DFT results

ωB97M-V//ωB97X-D3(BJ) run on gaseous Me2S2, name: dimethyl disulfide finished: sulfur 3p content of the orbital vacated by vertical electron removal = 86 %, hydrogen 1s content of the orbital vacated by vertical electron removal = 5 %, carbon 2p content of the orbital vacated by vertical electron removal = 4 %, root-mean-square (RMS) radius of the orbital from which the electron is removed in vertical ionization = 1.8 Å
ωB97M-V//ωB97X-D3(BJ) run on gaseous TiF4(SMe2), name: (dimethyl sulfide)tetrafluorotitanium finished: sulfur 3p content of the orbital vacated by vertical electron removal = 77 %, hydrogen 1s content of the orbital vacated by vertical electron removal = 10 %, fluorine 2p content of the orbital vacated by vertical electron removal = 6 %, root-mean-square (RMS) radius of the orbital from which the electron is removed in vertical ionization = 1.7 Å
ωB97M-V//ωB97X-D3(BJ) run on gaseous ZrCl3(SMe), name: trichloro(methanethiolato)zirconium finished: sulfur 3p content of the orbital vacated by vertical electron removal = 78 %, zirconium 4d content of the orbital vacated by vertical electron removal = 8 %, chlorine 3p content of the orbital vacated by vertical electron removal = 6 %, hydrogen 1s content of the orbital vacated by vertical electron removal = 5 %, root-mean-square (RMS) radius of the orbital from which the electron is removed in vertical ionization = 1.7 Å